First-principles data

Task: estimate the PBEsol + Landauer transport result for the fcc Cu Σ17[1-10](334) symmetric tilt GB (remark: the same calculation in r2SCAN missed its lab check; a lower structure may exist; may depend on the cell's size).
Answer: RA product 0.112 fΩ m², average probability of electron reflection 11.1 % and Landauer–Büttiker conductance per unit area 0.9908 ×10¹⁵ S/m²

Task: estimate the PBEsol + Landauer transport result for the bcc Mo(110) / 7.8 O atoms per nm² / fcc Cu(111) junction (listed from the bottom up, matched at 11:14 surface cells, strained by up to 1.7%, each crystal's close-packed rows turned from the last one's by 4°) (remark: the same calculation in r2SCAN missed its lab check on sharp joins of pure metals; an idealized interface).
Answer: RA product 1.27 fΩ m², 1 − T̄ for electrons incident from the lower Mo (T̄ = mean transmission probability) 60.8 %, mean electron reflectivity seen from the upper Cu 57.9 % and Landauer–Büttiker conductance per unit area 0.4685 ×10¹⁵ S/m²

Q: What does PBEsol + Landauer transport give for bcc-W(110)/Si/bcc-W(110) with an interfacial Si areal density of 3.5 nm⁻² (bottom-up layer sequence, 0° between close-packed rows) (remark: the same calculation in r2SCAN missed its lab check on sharp joins of pure metals; an idealized interface)?
A: The RA product is 0.792 fΩ m², the average probability of electron reflection is 41.4 % and the Landauer–Büttiker conductance per unit area is 0.5222 ×10¹⁵ S/m².

Task: estimate the r2SCAN + Landauer transport result for the rock-salt ZrN(001) / bcc W(110) junction (listed from the bottom up, matched at 4:6 surface cells, strained by up to 1.8%, each crystal's close-packed rows turned from the last one's by 11°) (remark: this method missed its lab check on sharp joins of pure metals; an idealized interface).
Answer: RA product 3.17 fΩ m², average interface reflection coefficient for electrons coming from the ZrN below 77.8 %, mean electron reflectivity seen from the upper W 71.1 % and Landauer–Büttiker conductance per unit area 0.2346 ×10¹⁵ S/m²